First-principles data

[AM05] YScAg2Ge2 (space group P3m1): average volume per atom = 19.4 Å^3/atom